Simulation summary

Zr6CN in P-31c, neutral N vacancy, 32-atom cell, from the pure elements; DFT (PBEsol); formation energy 4.17 eV
tetragonal CsCuF3 in I4/mcm, neutral V(F) (6-fold site), 30-atom cell, chemical potentials of the pure elements; PET-MAD-S 1.6 (machine-learned potential); formation energy 3.27 eV
tetragonal ordered Cd0.125Hg0.75Zn0.125S in P-42m, neutral V(S) (next to 3 Hg and 1 Zn), 32-atom cell, chemical potentials of the pure elements; DFT (PBEsol); formation energy 1.63 eV
Cs2Ni3S4 in Fmmm, neutral S-on-Ni antisite (site 2 of 2), 36-atom cell, from the pure elements; r²SCAN+rVV10; formation energy 2.16 eV
orthorhombic ordered GaAs0.625Sb0.375 in Pmm2, neutral V(As) (site 3 of 4), 32-atom cell, chemical potentials of the pure elements; r²SCAN-L (remark: doubtful: it includes the strain energy of another functional's geometry); formation energy 3.26 eV
orthorhombic TaMoS2Se2 in Pmc21, neutral Se(S) (next to 1 Mo and 2 Ta), 24-atom cell, chemical potentials of the pure elements; optB88-vdW (remark: doubtful: it includes the strain energy of another functional's geometry); formation energy 0.82 eV
tetragonal ScPd5In2 in I4/mmm, neutral N(i), 32-atom cell, chemical potentials of the pure elements; DFT (PBEsol); formation energy 0.88 eV
hexagonal Y3Rh9Sn3Si2 in P-62m, neutral V(Rh) (12-fold site), 34-atom cell, chemical potentials of the pure elements; DFT (PBEsol); formation energy 2.29 eV
tetragonal Cd4OF6 in P42/nmc, neutral V(F) (site 1 of 2), 44-atom cell, chemical potentials of the pure elements; vdW-DF (remark: doubtful: it includes the strain energy of another functional's geometry); formation energy 4.62 eV
orthorhombic Ti3Pt2PdZnIn2 in Amm2, neutral C(i), 27-atom cell, chemical potentials of the pure elements; MS1 (remark: doubtful: it includes the strain energy of another functional's geometry); formation energy 1.32 eV
tetragonal Ge2Si5 in I-4m2, neutral V(Ge) (site 1 of 2), 70-site supercell, μ_Ge at the Ge-rich limit; DFT (r2SCAN); formation energy 3.44 eV
trigonal Mg3Y3CuZnGa in P3, neutral Y(i), 27-atom cell, chemical potentials of the pure elements; WC (remark: doubtful: it includes the strain energy of another functional's geometry); formation energy 2.83 eV
orthorhombic ordered Zr1.5Ti1.5Au in Pmm2, neutral Ti(Zr) (site 1 of 2), 32-atom cell, chemical potentials of the pure elements; DFT (PBEsol); formation energy 0.06 eV
tetragonal TiV2Sn in P42/mmc, neutral Vac(Ti), 32-atom cell, chemical potentials of the pure elements; r²SCAN+D3(BJ)+SOC; formation energy 1.53 eV
monoclinic ordered Cd0.8Hg0.2S0.4Se0.6 in Cm, neutral V(Se) (next to 4 Cd), 30-atom cell, chemical potentials of the pure elements; DFT (r2SCAN); formation energy 3.00 eV
MgSn2O5 in Cmc21, neutral O vacancy (site 4 of 5), 32-atom cell, from the pure elements; SevenNet-0 (machine-learned potential); formation energy 4.06 eV
tetragonal CaFe2Si2 in I4/mmm, neutral V(Si), 25-atom cell, chemical potentials of the pure elements; hybrid DFT (HSE06) (remark: doubtful: it includes the strain energy of another functional's geometry); formation energy 1.53 eV
triclinic SrLa2P2N6 in P-1, neutral V(P), 33-atom cell, chemical potentials of the pure elements; vdW-DF-C09 (remark: doubtful: it includes the strain energy of another functional's geometry); formation energy 4.83 eV
BaAlP2O8 in P-3m1, neutral O vacancy (4-fold site), 36-atom cell, from the pure elements; MACE-MPA-0 (machine-learned potential); formation energy 0.27 eV
tetragonal BaFeP in P4/nmm, neutral V(Fe), 24-atom cell, chemical potentials of the pure elements; TM (remark: doubtful: it includes the strain energy of another functional's geometry); formation energy 1.78 eV
orthorhombic ordered Cd0.25Hg0.75S0.5Te0.5 in Amm2, neutral V(Te) (next to 4 Hg), 32-atom cell, chemical potentials of the pure elements; r²SCAN+SOC (remark: doubtful: it includes the strain energy of another functional's geometry); formation energy 1.52 eV
orthorhombic TiMo2TaSi4 in Pmm2, neutral V(Si) (next to 2 Mo, 6 Si, 2 Ta and 2 Ti), 32-atom cell, chemical potentials of the pure elements; rSCAN (remark: doubtful: it includes the strain energy of another functional's geometry); formation energy 1.76 eV
monoclinic Pb2CoTeO6 in C2/m, neutral V(O) (site 1 of 2), 30-atom cell, chemical potentials of the pure elements; DFT (r2SCAN); formation energy 2.67 eV
trigonal Ba6GaSb2 in P31m, neutral H(i), 27-atom cell, chemical potentials of the pure elements; r²SCAN+SOC; formation energy -1.00 eV